Simulation summary

Within r2SCAN, Na₃As(101̄0) [P6₃/mmc, hexagonal] (terminated by a half layer of Na, with Na₂As beneath) is found to have a calculated energy gap at the surface of 0.68 eV.

Within r2SCAN, Ag₂Cr₂GeS₆(131̄) [C2/m, monoclinic] (terminated by 3 S, with Ag₂Cr₂Ge beneath) is found to have a calculated energy gap at the surface of 1.47 eV.

Sr₂Cu(PO₄)₂(310) [C2/m, monoclinic] (terminated by 2 O, with O beneath) was studied in r2SCAN, where its calculated energy gap at the surface equals 1.17 eV.

LaCuZr₂N₄(130) [Cmcm, orthorhombic] (terminated by a half layer of Cu, with LaN beneath) was studied in r2SCAN, where its calculated energy gap at the surface equals 0.33 eV.

The (0001) surface of Ca3Cu2Zn2P4 [P-3m1] (ending in Zn over P) was studied in r2SCAN, where its calculated energy gap at the surface equals 0.18 eV.

Within r2SCAN, the (110) surface of chalcopyrite GaAlAs2 [I-42d] (ending in GaAlAs2 over GaAlAs2) is found to have a calculated energy gap at the surface of 1.28 eV.

inverse spinel CuGa₂O₄(001) [Imma, orthorhombic] (terminated by a half layer of Ga, with 2 O beneath) was studied in r2SCAN, where its calculated energy gap at the surface equals 0.86 eV.

Mg₂ZnSeS₂(110) [Cmc2₁, orthorhombic] (MgZnSeS-terminated, with Mg₂S₂ beneath) was studied in r2SCAN, where its calculated energy gap at the surface equals 3.38 eV.

Within r2SCAN, Ba₄RuIr₂O₁₀(010) [Cmc2₁, orthorhombic] (terminated by 2 O, with 2 Ba and RuIrO₂ beneath) is found to have a calculated energy gap at the surface of 0.50 eV.

Within r2SCAN, ordered AgBSe₀.₅S₁.₅(201̄) [C2, monoclinic] (terminated by a half layer of Se, with B beneath) is found to have a calculated energy gap at the surface of 1.88 eV.

The (001) surface of SrAlNbO5 [C2/c] (ending in half a plane of SrAlO over O) was studied in r2SCAN, where its calculated energy gap at the surface equals 3.38 eV.

Cu(IO₃)₂(100) [P2₁/m, monoclinic] (O-terminated, with I and 4 O beneath) was studied in r2SCAN+rVV10, where its calculated energy gap at the surface equals 1.08 eV.

Within r2SCAN, Na₄SnO₄(010) [P1̄, triclinic] (O-terminated, with O and 2 Na beneath) is found to have a calculated energy gap at the surface of 1.91 eV.

scheelite SrWO₄(101) (Sr-terminated, with O beneath) was studied in r2SCAN, where its calculated energy gap at the surface equals 4.97 eV.

Within r2SCAN+rVV10, Tl₂Sn₂S₃(110) [C2/c, monoclinic] (Tl-terminated, with S beneath) is found to have a calculated energy gap at the surface of 0.82 eV.

Within r2SCAN+rVV10, TlPbI₃(011) [Cmcm, orthorhombic] (I-terminated, with I and I beneath) is found to have a calculated energy gap at the surface of 2.44 eV.

Within r2SCAN+rVV10, the (100) surface of AgOCN [P21/m] (ending in O over C) is found to have a calculated energy gap at the surface of 3.31 eV.

The (001) surface of SiO2 [P-1] (ending in O over Si) was studied in r2SCAN, where its calculated energy gap at the surface equals 2.65 eV.

Within r2SCAN+U, FeIn₃Ti₂O₁₀(101) [P2₁, monoclinic] (O-terminated, with 2 O beneath) is found to have a calculated energy gap at the surface of 2.26 eV.

Within r2SCAN, NaS₂(001) [I4̄2d, tetragonal] (Na-terminated, with 2 S and 2 S beneath) is found to have a calculated energy gap at the surface of 2.15 eV.

Within r2SCAN, NaAgF₄(112) [I4/mcm, tetragonal] (F-terminated, with 2 F beneath) is found to have a calculated energy gap at the surface of 1.55 eV.

ordered In₀.₂₅Al₀.₇₅N(010) [Cm, monoclinic] (InAl₃N₄-terminated, with InAl₃N₄ beneath) was studied in r2SCAN, where its calculated energy gap at the surface equals 2.21 eV.

Within r2SCAN+U, Ca₂Ni₃O₈(100) [C2/m, monoclinic] (Ca-terminated, with 4 O beneath) is found to have a calculated energy gap at the surface of 1.15 eV.

Within r2SCAN, the (111) surface of Ba2CuTeO6 [P-1] (ending in Ba over O) is found to have a calculated energy gap at the surface of 0.86 eV.

BaPb₂(CO₃)₂F₂(101̄1) [R3̄m, rhombohedral] (Pb-terminated, with O (out of 3 O), F, C, 2 O (out of 3 O) and Ba beneath) was studied in r2SCAN+rVV10, where its calculated energy gap at the surface equals 4.05 eV.

Ba₈Hf₃Sb₄O₂₄(112) [I4/mmm, tetragonal] (terminated by a half layer of Sb, with Ba₄O₁₂ beneath) was studied in r2SCAN, where its calculated energy gap at the surface equals 3.69 eV.

Within r2SCAN, AgScSe₂(101̄0) [P3̄m1, trigonal] (Se-terminated, with AgSc beneath) is found to have a calculated energy gap at the surface of 0.98 eV.

dolomite CaMg(CO₃)₂(0001) [R3̄, rhombohedral] (terminated by a half layer of Mg, with CO₃ beneath) was studied in r2SCAN, where its calculated energy gap at the surface equals 5.09 eV.

The (010) surface of Ba2Ge [Pnma] (ending in Ba2Ge over Ba2Ge) was studied in r2SCAN, where its calculated energy gap at the surface equals 0.19 eV.

Within r2SCAN+rVV10, the (001) surface of Ga2Se5 [C2/m] (ending in half a plane of Se over Se and GaSe) is found to have a calculated energy gap at the surface of 1.40 eV.

Within r2SCAN, the (10-1) surface of Cu2WO5 [C2/m] (ending in O over O) is found to have a calculated energy gap at the surface of 0.92 eV.

Within r2SCAN, BiSc₂IrO₈(100) [Cmmm, orthorhombic] (O-terminated, with O beneath) is found to have a calculated energy gap at the surface of 0.23 eV.